Crystal & Case & Functional & Remark & Result \\
\hline
pristine Cu(110) & ordered monolayer of the carboxylic acid C9H18O2 (R-COOH → RCOO* + ½ H2, R = octyl), 5.58 molecules per nm², 1 per cell & optB88-vdW on rev-vdW-DF2 geometries & not checked against measurements; a thicker slab binds a little more weakly & SAM formation energy per molecule vs the unfunctionalized surface and gas-phase precursor (negative if exothermic) -2.09 eV \\
pristine Ir(111) & ordered monolayer of the alkyne C8H6 (R-C≡CH → RCC* + ½ H2, R = phenyl), 4.49 molecules per nm², 2 per cell & optB88-vdW on rev-vdW-DF2 geometries & not checked against measurements; a thicker slab probably binds a little more strongly & SAM formation energy per molecule vs the unfunctionalized surface and gas-phase precursor (negative if exothermic) -1.92 eV \\
pristine Pt(111) & ordered monolayer of the phosphonic acid C6H2F5O3P (R-PO(OH)2 → RPO3H* + ½ H2, R = pentafluorophenyl), 3 molecules per nm², 1 per cell & rev-vdW-DF2 & not checked against measurements & SAM formation energy per molecule vs the unfunctionalized surface and gas-phase precursor (negative if exothermic) -1.04 eV; areal reaction energy ΔE/A (uncoated surface and gas as reference, ΔE < 0 favorable) -3.1 eV/nm²; work function of the unfunctionalized surface 5.98 eV \\
bare AlN(10-10) & ordered monolayer of the sulfonic acid C8H18O3S (R-SO3H → RSO3* + H*, R = octyl, H* on a surface anion), 4.32 molecules per nm², 2 per cell & optB88-vdW on rev-vdW-DF2 geometries & not checked against measurements & SAM formation energy per molecule vs the unfunctionalized surface and gas-phase precursor (negative if exothermic) -5.35 eV \\
bare β-Ga2O3(010) & ordered monolayer of the amine C6H7N (R-NH2 → RNH2*, R = phenyl), 4.37 molecules per nm², 3 per cell & rev-vdW-DF2 & not checked against measurements; the uncoated surface has a lower, rebuilt form & SAM formation energy per molecule vs the unfunctionalized surface and gas-phase precursor (negative if exothermic) -1.67 eV; areal reaction energy ΔE/A (uncoated surface and gas as reference, ΔE < 0 favorable) -7.3 eV/nm² \\
bare Ti(0001) & ordered monolayer of the thiol C4H10S (R-SH → RS* + ½ H2, R = butyl), 5.39 molecules per nm², 2 per cell & BEEF-vdW on rev-vdW-DF2 geometries & not checked against measurements; r2SCAN+rVV10's magnetism here may be an artefact; without spin, though the layer may be magnetic & SAM formation energy per molecule vs the unfunctionalized surface and gas-phase precursor (negative if exothermic) -2.63 eV \\
bare rutile SnO2(110) & ordered monolayer of the thiol C10H5F17S (R-SH → RS* + H*, R = 1H,1H,2H,2H-perfluorodecyl, H* on a surface anion), 3.11 molecules per nm², 2 per cell & rev-vdW-DF2 & not checked against measurements; sensitive to the slab's thickness & SAM formation energy per molecule vs the unfunctionalized surface and gas-phase precursor (negative if exothermic) -2.46 eV; areal reaction energy ΔE/A (uncoated surface and gas as reference, ΔE < 0 favorable) -7.6 eV/nm² \\
hydroxylated (-111) surface of monoclinic HfO2, with 2.3 terminal and 2.3 bridging OH per square nanometre & ordered monolayer of the silanetriol C10H7F17O3Si (O-H* + R-Si(OH)3 → O-Si(OH)2R* + H2O, R = 1H,1H,2H,2H-perfluorodecyl), 2.29 molecules per nm², 1 per cell & optB88-vdW on rev-vdW-DF2 geometries & not checked against measurements; the silanes aren't cross-linked; protons moved, so the layer isn't quite the equation's product; includes a rearrangement of the surface & SAM formation energy per molecule vs the unfunctionalized surface and gas-phase precursor (negative if exothermic) -2.59 eV \\
bare tetragonal SrTiO3(001), SrO-ended & ordered monolayer of the thiol C4H10S (R-SH → RS* + H*, R = butyl, H* on a surface anion), 3.3 molecules per nm², 1 per cell & optB88-vdW on rev-vdW-DF2 geometries & not checked against measurements & SAM formation energy per molecule vs the unfunctionalized surface and gas-phase precursor (negative if exothermic) -1.78 eV \\
clean TiN(100) surface & ordered monolayer of the carboxylic acid C8H8O2 (R-COOH → RCOO* + ½ H2, R = benzyl), 4.48 molecules per nm², 2 per cell & rev-vdW-DF2 & not checked against measurements & SAM formation energy per molecule vs the unfunctionalized surface and gas-phase precursor (negative if exothermic) -2.64 eV; areal reaction energy ΔE/A (uncoated surface and gas as reference, ΔE < 0 favorable) -11.8 eV/nm²; work function of the unfunctionalized surface 3.19 eV \\
bare MgO(100) & ordered monolayer of the alcohol C18H38O (R-OH → RO* + H*, R = octadecyl, H* on a surface anion), 3.79 molecules per nm², 1 per cell & r²SCAN+rVV10 on rev-vdW-DF2 geometries & not checked against measurements; protons moved, so the layer isn't quite the equation's product & SAM formation energy per molecule vs the unfunctionalized surface and gas-phase precursor (negative if exothermic) -2.20 eV \\
H-passivated diamond(111) surface, with every outermost C atom capped by one H & ordered monolayer of the alkene C8H8 (C-H* + R-CH=CH2 → C-CH2CH2R*, R = phenyl), 5.21 molecules per nm², 2 per cell & r²SCAN+rVV10 on rev-vdW-DF2 geometries & not checked against measurements & SAM formation energy per molecule vs the unfunctionalized surface and gas-phase precursor (negative if exothermic) -0.35 eV \\